| Formula | System | Theory | Remark | Result |
|---|---|---|---|---|
| amorphous In-Ga-O with In:Ga = 2:1 | Ga atom (neighbours O at 1.82, 1.86, 1.86 and 1.90 Å; nearest metal Ga at 2.90 Å; 3.57 Å from the defect) at interstitial H (charge +1; as a hydroxyl; nearest metals In at 2.5 Å, Ga at 2.6 Å, In at 2.6 Å, Ga at 2.8 Å and In at 2.8 Å) | LAK ΔSCF on r2SCAN geometries | not checked against measurements; a learned potential made the glass; without the cell's charged background, about 0.2 eV higher per unit of positive charge | Ga 2p binding energy relative to the average for gallium in the defect-free film 0.22 eV |
| amorphous In-Ga-O with In:Ga = 1:1 | nearest metal to an H on metal at interstitial H (charge -1) | LAK ΔSCF on r2SCAN geometries | not checked against measurements; a learned potential made the glass; without the cell's charged background, about 0.2 eV higher per unit of positive charge; some sites include a lasting rearrangement of the glass; most sites probably have a lower form | average Ga 2p chemical shift at 20 gallium sites from the mean gallium binding energy in the defect-free film -0.32 eV; lower end of the range of Ga 2p binding-energy shifts ΔEb at 20 Ga sites (zero at the Ga mean of the film without defects) -0.66 eV; XPS binding-energy shift of Ga 2p from the gallium average in the defect-free film (highest value among 20 sites where the probed atom is Ga) 0.07 eV; mean Ga 2p binding-energy shift of the 7 sites coordinated by 3 O and 1 H, referenced to the mean for Ga in the defect-free film -0.21 eV; mean Ga 2p binding-energy shift of the 12 sites coordinated by 4 O and 1 H, referenced to the mean for Ga in the defect-free film -0.38 eV; average In 3d chemical shift at 12 indium sites from the mean indium binding energy in the defect-free film -0.25 eV |
| InGaZnO4 (amorphous) | Ga atom (neighbours O at 1.88, 1.88, 1.92 and 2.03 Å; H at 1.69 Å; nearest metal Ga at 3.01 Å; 1.69 Å from the defect) at an O vacancy holding one H (charge -1; as H on metal; the missing O was bonded to 1 In, 1 Ga and 1 Zn; nearest metals Ga at 1.7 Å, Zn at 1.7 Å, In at 2.4 Å, Ga at 2.6 Å and In at 2.9 Å) | HSE06 ΔSCF on r2SCAN geometries | not checked against measurements; a learned potential made the glass; it may ionize in a larger cell; metals trap two of the electrons, and in HSE06 such forms are almost never as stable as charge +1; without the cell's charged background, about 0.2 eV higher per unit of positive charge | Ga 2p binding energy relative to the average for gallium in the defect-free film -0.39 eV |
| amorphous In-Ga-Zn oxide (In:Ga:Zn = 2:3:1) | Ga atom (neighbours O at 1.86, 1.86, 1.91 and 2.11 Å; H at 1.63 Å; nearest metal Zn at 2.97 Å; 1.63 Å from the defect) at an O vacancy holding one H (charge -1; as H on metal; the missing O was bonded to 1 In, 2 Ga and 1 Zn; nearest metals Ga at 1.6 Å, Ga at 1.8 Å, Zn at 2.5 Å, In at 2.8 Å and Ga at 3.3 Å) | HSE06 ΔSCF on r2SCAN geometries | not checked against measurements; a learned potential made the glass; metals trap two of the electrons, and in HSE06 such forms are almost never as stable as charge +1; without the cell's charged background, about 0.2 eV higher per unit of positive charge | Ga 2p binding energy relative to the average for gallium in the defect-free film -0.62 eV |